Hf3Ti2Cu3 in Immm / r²SCAN / magnitude of the Ti spin magnetic moment with spin-orbit coupling 0.41 μ_B
LaCm₄N₅ in #79 / r²SCAN / magnitude of the Cm spin magnetic moment with spin-orbit coupling 6.21 μ_B / total spin magnetization with SOC 27.29 μB per formula unit
Ta₆Mo₅Mn in #71 / r²SCAN / magnitude of the Mn spin magnetic moment with spin-orbit coupling 2.92 μ_B
K₃Tl₃NiF₈ in #166 / r²SCAN+U / magnitude of the Ni spin magnetic moment with spin-orbit coupling 1.76 μ_B / total spin magnetization with SOC 2.00 μB per formula unit
Pb₂NiCl₆ in #14 / r²SCAN+U+rVV10 / magnitude of the Ni spin magnetic moment with spin-orbit coupling 1.67 μ_B
Ca2NiSbO6 in P-1 / r²SCAN+U / magnitude of the Ni spin magnetic moment with spin-orbit coupling 1.09 μ_B / total spin magnetization with SOC 1.00 μB per formula unit
Na2FeSnO4 in P2/m / r²SCAN+U / magnitude of the Fe spin magnetic moment with spin-orbit coupling 3.49 μ_B
YbPtP in P-6m2 / r²SCAN / magnitude of the Yb spin magnetic moment with spin-orbit coupling 0.12 μ_B
Tl₃MnSn₂Te₆ in #12 / r²SCAN+rVV10 / magnitude of the Mn spin magnetic moment with spin-orbit coupling 4.28 μ_B / total spin magnetization with SOC 4.11 μB per formula unit
Ag2BiZnF8 in P2/m / r²SCAN / magnitude of the Ag spin magnetic moment with spin-orbit coupling 0.32 μ_B / total spin magnetization with SOC 0.98 μB per formula unit
HfTaFe2 in Fm-3m / r²SCAN / magnitude of the Fe spin magnetic moment with spin-orbit coupling 1.43 μ_B
LaPtAlO₆ in #149 / r²SCAN / magnitude of the Pt spin magnetic moment with spin-orbit coupling 0.47 μ_B / magnitude of the O spin magnetic moment with spin-orbit coupling 0.16 μ_B
K₅Pu₃O₁₂ in #189 / r²SCAN / magnitude of the Pu spin magnetic moment with spin-orbit coupling 1.49 μ_B / total spin magnetization with SOC 4.61 μB per formula unit
BaNiPuS₄ in #2 / r²SCAN / magnitude of the Ni spin magnetic moment with spin-orbit coupling 1.20 μ_B / magnitude of the Pu spin magnetic moment with spin-orbit coupling 4.03 μ_B
Pd₃VTe₈ in #12 / r²SCAN+rVV10 / magnitude of the V spin magnetic moment with spin-orbit coupling 2.02 μ_B
CrNpOSe₂ in #12 / r²SCAN / magnitude of the Np spin magnetic moment with spin-orbit coupling 3.16 μ_B / total spin magnetization with SOC 6.87 μB per formula unit
YIr₂O₆ in #162 / r²SCAN / magnitude of the Ir spin magnetic moment with spin-orbit coupling 0.54 μ_B / magnitude of the O spin magnetic moment with spin-orbit coupling 0.14 μ_B
Cm(OH)3 in P63/m / r²SCAN / magnitude of the Cm spin magnetic moment with spin-orbit coupling 6.39 μ_B
Fe₃Ni₄Pt₄ in #71 / r²SCAN / magnitude of the Fe spin magnetic moment with spin-orbit coupling 3.26 μ_B / magnitude of the Ni spin magnetic moment with spin-orbit coupling 0.85 μ_B / magnitude of the Pt spin magnetic moment with spin-orbit coupling 0.36 μ_B / total spin magnetization with SOC 13.97 μB per formula unit
AmRe₃O₁₂ in #176 / r²SCAN / magnitude of the Am spin magnetic moment with spin-orbit coupling 5.28 μ_B
Ce₃NpO₈ in #166 / r²SCAN+U / magnitude of the Np spin magnetic moment with spin-orbit coupling 2.51 μ_B / total spin magnetization with SOC 2.86 μB per formula unit
Ta2NbSe4 in C2/m / r²SCAN / magnitude of the Nb spin magnetic moment with spin-orbit coupling 1.11 μ_B
Ti₂Ta₅ in #139 / r²SCAN / magnitude of the Ti spin magnetic moment with spin-orbit coupling 0.84 μ_B
Tl₃CaPu₂Te₆ in #12 / r²SCAN+rVV10 / magnitude of the Pu spin magnetic moment with spin-orbit coupling 4.57 μ_B